DFT results

1. Ga4NAs3 (Pmm2, orthorhombic): PBEsol formation energy -0.23 eV per atom
2. Au4Si3Sb (I4/mmm): PET-OMat-S (machine-learned potential) modulus of rigidity (Hill average) 11.75 GPa, polycrystalline Young's modulus (Hill) 33.73 GPa, elastic stiffness coefficient c11 148.4 GPa, elastic stiffness coefficient c12 46.68 GPa, elastic stiffness coefficient c13 54.26 GPa, elastic stiffness coefficient c33 169.3 GPa
3. In6As5Sb (P3m1, trigonal): PBEsol average volume per atom 29.2 Å3/atom
4. RbAgF6 (R-3, rhombohedral): HSE06 (remark: doubtful: two programs disagree under PBEsol) CBM effective mass 4.26 m_0
5. nickeline (NiAs), ε_biax = +1.5% in the (0001) plane: r2SCAN out-of-plane strain ε_⊥ for the (0001) orientation -1.228 %
6. CaCd (Pnma, orthorhombic): r2SCAN lattice parameter a 7.692 Å, unit-cell parameter b 4.892 Å, cell parameter along the c axis 6.343 Å, ρ 4.244 g/cm3, average nearest-neighbor distance 3.131 Å, shortest interatomic distance involving Cd 3.014 Å
7. Ru5Ir (P4/mmm, tetragonal): r2SCAN mean density of states in a window of roughly ±0.2 eV centred on E_F 0.966 states/eV per atom
8. CaIn2Sb (P4/mmm, tetragonal), P = 3 GPa: r2SCAN (remark: doubtful) avg. Fermi velocity v_F 8.283 10⁵ m/s
9. CaNiSi2 (P63/mmc), -1% uniaxial strain along [0001]: r²SCAN+rVV10 calculated band gap 0.00 eV
10. BaCu2SnGe (I4mm, tetragonal), +2.4% (001) biaxial strain, out-of-plane dimension fixed: r2SCAN mean density of states in a window of roughly ±0.2 eV centred on E_F 0.401 states/eV per atom, E(ε) − E(0) 11.91 meV atom⁻¹, mean biaxial stress (tension positive) 3.398 GPa
11. MoCoNi2Si5 (Imm2, orthorhombic), ε_biax = +1% in the (100) plane: PET-OMat-S (machine-learned potential) average volume per atom 13.8 Å3/atom
12. VPtSe4 (C2/m): r²SCAN+rVV10 average volume per atom 21.0 Å3/atom
13. Pt4Cu2InGa (I4/mmm): rev-vdW-DF2 average volume per atom 14.9 Å3/atom
14. As2S3O2 (C2/c, monoclinic): rev-vdW-DF2 (remark: doubtful) mean density of states in a window of roughly ±0.4 eV centred on E_F 0.323 states/eV per atom
15. ZrFeZn5 (P4/mmm, tetragonal): PBEsol net magnetic moment μ 0.29 μB/atom
16. CuCo2Al3 (I4/mmm, tetragonal): mBEEF calculated band gap 0.00 eV